otherwise clean Si0.75Ge0.25(001)-2×1, band of the Si-H stretch of SiH bonded to Ge and two Si (one mode per cell) at the reacting site before the step H* + H* → H2(g) (at the two atoms of one dimer (Si-H and Si-H)), simulation cell of 2.4 nm² | PBEsol | harmonic normal-mode frequency: 2090 cm^-1
monoclinic ZrO2 in P21/c, Sc on Zr's site next to interstitial H, charge +1, spin 1/2, about C1 symmetry, nucleus: O with 3 Zr at 2.06 to 2.17 Å, 2.8 Å from the atom with the most spin | HSE06 (remark: a lower, rearranged state exists) | smallest-magnitude principal value of the ¹⁷O hyperfine tensor: 0.62 MHz | intermediate-magnitude principal value of the ¹⁷O hyperfine tensor: 0.84 MHz | ¹⁷O principal hyperfine coupling constant (largest in magnitude): -12.9 MHz | core-polarisation term of the isotropic ¹⁷O HFCC: 3.73 MHz
aqueous [Ta(C4H3O6)(OH)4]²⁻, distorted octahedral, singlet, ligand bound by 1 alcohol O and 1 carboxyl O, protonated at alcohol O; ligand, in any protonation state: L-tartrate | B3LYP-D4/C-PCM with no outer waters | highest normal-mode frequency (harmonic): 3840 cm^-1
individual Ge adatom on the (2×1) reconstruction of Si(100) with all dimer atoms singly H-terminated | transition-state theory on HSE06//r²SCAN+rVV10 (remark: the same calculation in r2SCAN+rVV10 missed its lab check on barriers; the prefactor is assumed, and may be tenfold off) | adatom hop rate per path along the second-easiest diffusion direction at 25 °C: 3e-11 s⁻¹ | adatom hop rate per path along the second-easiest diffusion direction at 100 °C: 1.8e-06 s⁻¹ | adatom hop rate per path along the second-easiest diffusion direction at 250 °C: 0.57 s⁻¹ | adatom hop rate per path along the second-easiest diffusion direction at 400 °C: 660 s⁻¹
amorphous oxide of Ga and Zn in the atomic ratio 5:1, Ga atom (bonded to 5 O; 2.03 Å from the defect) at an O vacancy holding one H (charge +1; as H on metal; the missing O was bonded to 3 Ga; nearest metals Ga at 1.8 Å, Ga at 1.8 Å, Ga at 2.0 Å, Zn at 2.9 Å and Ga at 3.0 Å) | r2SCAN (remark: such values missed their lab check; a learned potential made the glass) | ⁷¹Ga quadrupolar coupling constant C_Q: -14.9 MHz | quadrupole asymmetry parameter η: 0.51
Al₃Hf in I4/mmm, No. 139, freestanding 1.28-nm-diameter nanowire oriented along the [110] direction, Al3Ti-type (D022), 42 atoms per axial period, composition Al₃₁Hf₁₁ | RPBE on rescaled r²SCAN geometries (remark: this method missed its lab check on elements' work functions) | Φ: 3.85 eV
the transition state of the gas-phase silylation MoH2Cp2 + Si2Cl6 → MoH(SiCl3)Cp2 + SiHCl3, singlet path | ωB97X-D3(BJ) | Si-H distance (forming bond): 2.14 Å | Mayer bond order of the forming Si-H bond: 0.28
amorphous oxide of Ga and Zn in the atomic ratio 2:1, Ga atom (bonded to 5 O; to 4 O without the defect; 3.58 Å from the defect) at an O vacancy (charge +2; the missing O was bonded to 2 Ga and 1 Zn; nearest metals Ga at 1.9 Å, Ga at 2.2 Å, Zn at 2.5 Å, Ga at 3.4 Å and Ga at 3.5 Å) | r2SCAN (remark: not checked against measurements; a learned potential made the glass; without the cell's charged background, about 0.2 eV higher per unit of positive charge; with the core hole its sign may differ) | Ga 1s binding energy shift without final-state effects, relative to the Ga average in the defect-free film: 0.13 eV | initial-state ΔBE(Ga 1s) vs. the same atom without the defect: 0.40 eV